Task: estimate the r2SCAN result for a v<sub>Y</sub><sup>0</sup> center in a sheet of YInI<sub>6</sub> (32-site supercell).
Answer: net μ<sub>spin</sub> per cell 3 μ_B and highest spin moment of any atom 0.381 μ_B

Task: estimate the r2SCAN result for In substituting for Zn (site 1 of 2) in Au8AgZn5 (I-4) (1 in 10) (remark: doubtful).
Answer: substitutional energy 0.21 eV

Q: What does PET-OMat-S (machine-learned potential) give for Hf<sub>2</sub>NiAg<sub>3</sub> (P4mm)?
A: The C44 is 56.28 GPa and the VRH Poisson's ratio is 0.355.

Q: What does r²SCAN+D3(BJ) give for InTeS<sub>2</sub> (R-3m)?
A: The mean atomic volume is 25.1 Å³ per atom.

Q: What does BEEF-vdW give for Pd<sub>3</sub>MnS<sub>4</sub> (P4<sub>2</sub>/m)?
A: The calculated energy gap is 0.00 eV.

Q: What does r2SCAN give for a HfS<sub>2</sub>(001) slab (Fd-3m) (film thickness 5.1 Å)?
A: The valence band maximum below the vacuum level is 6.21 eV.

Task: estimate the LDA result for a Zr<sub>2</sub>N<sub>2</sub>O(100) slab (I4/mmm) (film thickness 6.0 Å).
Answer: electron affinity 2.72 eV

Q: What does LDA give for the (110) surface of Pd8Cu (I4/mmm) (17.3 Å film)?
A: The average DOS within approximately ±0.2 eV of the Fermi level is 1.702 states/eV per atom.

Task: estimate the r²SCAN+SOC result for a Pd<sub>2</sub>AuCu<sub>2</sub>(001) slab (C2/m) (film thickness 4.3 Å).
Answer: average DOS within approximately ±0.2 eV of the Fermi level 0.517 states/eV per atom

Task: estimate the HSEsol result for an In<sub>2</sub>GaAl<sub>2</sub>Sb<sub>5</sub>(100) slab (I-4m2) (film thickness 6.7 Å).
Answer: calculated direct band gap 0.869 eV

Q: What does BEEF-vdW give for a Hg<sub>In</sub> center in Gd<sub>3</sub>InO<sub>6</sub> (Cmc2<sub>1</sub>) (substitution level 1/4) (remark: doubtful: it includes the strain energy of another functional's geometry)?
A: The substitutional energy is 4.08 eV.

Task: estimate the HSE06 result for an YScInN<sub>3</sub>(010) slab (Pmmn) (film thickness 9.4 Å).
Answer: valence band maximum below the vacuum level 4.27 eV

Q: What does r2SCAN give for a Pb<sub>In</sub> center in MgSc<sub>2</sub>In (Cmcm) (substitution level 1/12)?
A: The average DOS within approximately ±0.4 eV of the Fermi level is 0.722 states/eV per atom.

Q: What does PBEsol give for a neutral N vacancy (site 3 of 8) in Zn3Al2Sn3N8 (Pm) (32-atom cell, from the pure elements)?
A: The formation energy E<sub>f</sub> is 2.38 eV.

Q: What does r2SCAN give for a F<sub>O</sub> center (site 2 of 3) in Ba<sub>2</sub>Ir<sub>3</sub>O<sub>8</sub> (C2/m) (substitution level 1/16)?
A: The cell parameter a is 11.93 Å, the unit cell dimension b is 6.471 Å, the length of lattice vector c is 5.471 Å, the mean dopant–neighbour distance over the 2 closest atoms is 2.124 Å and the relative change in volume per atom is 0.724 %.

Q: What does PET-OMAD-S (machine-learned potential) give for Ti3RuPd4 (P4/mmm)?
A: The modulus of rigidity (Hill average) is 55.66 GPa, the Young's modulus (Voigt–Reuss–Hill average) is 151.5 GPa, the C11 is 226.9 GPa, the C12 is 179.5 GPa, the C13 is 147.9 GPa and the C33 is 229.8 GPa.

Q: What does r2SCAN give for Sc4CNO2 (I4/mmm)?
A: The calculated energy gap is 0.00 eV.

Task: estimate the PBEsol result for HfFeGe (P4/nmm).
Answer: average DOS within approximately ±0.2 eV of the Fermi level 0.609 states/eV per atom, modulus of rigidity (Hill average) 73.17 GPa, Young's modulus (Voigt–Reuss–Hill average) 189.5 GPa, C11 226.0 GPa, C12 85.00 GPa and C13 129.3 GPa

Q: What does rev-vdW-DF2 give for a neutral Co-on-Fe antisite in Mg2FeCo3 (R-3m) (24-atom cell)?
A: The average DOS within approximately ±0.4 eV of the Fermi level is 1.116 states/eV per atom, the spin polarization ratio near the Fermi energy is -50.84 %, the net μ<sub>spin</sub> per cell is 23.98 μ_B and the highest spin moment of any atom is 2.363 μ_B.

Task: estimate the HSE06 result for Nb<sub>2</sub>Rh<sub>2</sub>InSb (I-42d).
Answer: calculated energy gap 0.89 eV

Q: What does PBEsol give for a Ba<sub>2</sub>Cu<sub>3</sub>Se<sub>2</sub>O<sub>2</sub>(100) slab (I4/mmm) (film thickness 8.0 Å)?
A: The surface energy is 0.69 J/m².

Q: What does r²SCAN-L give for PtNiCuRu (Imm2) (remark: doubtful: it includes the strain energy of another functional's geometry)?
A: The enthalpy of mixing ΔH<sub>mix</sub> from the P4mm end members PtNiCu<sub>2</sub> and PtNiRu<sub>2</sub> is 122.0 meV per atom.

Q: What does PBEsol give for AuCu2Sn3 (P-3m1)?
A: The bulk modulus is 91 GPa.

Q: What does HSE06 give for Bi substituting for Nb in NbB2 (P-3m1) (1 in 18)?
A: The average DOS within approximately ±0.4 eV of the Fermi level is 0.285 states/eV per atom.